crystal; case; method; remark; initial-state In 1s binding-energy shift (relative to its element's mean in the defect-free film) [eV]; initial-state In 1s binding-energy shift (relative to the same atom without the defect) [eV]
amorphous InGaZnO4 with a low mass density of 5.24 g cm⁻³; "In atom (bonded to 6 O; 3.84 Å from the defect) at an O vacancy holding one H (charge +1; as H on metal; the missing O was bonded to 2 In, 1 Ga and 1 Zn; nearest metals Ga at 1.8 Å, Zn at 2.0 Å, In at 2.5 Å, In at 3.1 Å and In at 3.7 Å)"; DFT-r2SCAN; "not checked against measurements; a learned potential made the glass; without the cell's charged background, about 0.2 eV higher per unit of positive charge; with the core hole its sign may differ"; 0.18; 0.24
amorphous InGaZnO_x (In/Ga/Zn molar ratio 3/1/2); "In atom (bonded to 5 O; 3.01 Å from the defect) at interstitial H (charge -1; as a hydroxyl; nearest metals In at 2.6 Å, In at 2.7 Å, In at 3.0 Å, In at 3.0 Å and In at 3.1 Å)"; DFT-r2SCAN; "not checked against measurements; a learned potential made the glass; the structure isn't a minimum in HSE06; it may ionize in a larger cell; metals trap two of the electrons, and in HSE06 such forms are almost never as stable as charge +1; includes a lasting rearrangement of the glass; without the cell's charged background, about 0.2 eV higher per unit of positive charge; with the core hole its sign may differ"; -0.14; 0.30
In2O3 with an amorphous structure; "In atom (bonded to 5 O; 3.58 Å from the defect) at an O vacancy holding one H (charge +1; as H on metal; the missing O was bonded to 3 In; nearest metals In at 2.0 Å, In at 2.2 Å, In at 2.5 Å, In at 3.2 Å and In at 3.7 Å)"; DFT-r2SCAN; "not checked against measurements; a learned potential made the glass; without the cell's charged background, about 0.2 eV higher per unit of positive charge; with the core hole its sign may differ"; -0.05; -0.13
amorphous InGaZnO_x (In/Ga/Zn molar ratio 2/1/1); "In atom (bonded to 4 O and 1 H; to 5 O without the defect; 2.41 Å from the defect) at an O vacancy holding one H (charge +1; as H on metal; the missing O was bonded to 3 In and 1 Zn; nearest metals Zn at 1.9 Å, In at 2.1 Å, In at 2.5 Å, In at 2.6 Å and Zn at 3.5 Å)"; DFT-r2SCAN; "not checked against measurements; a learned potential made the glass; without the cell's charged background, about 0.2 eV higher per unit of positive charge; with the core hole its sign may differ"; 0.55; 0.45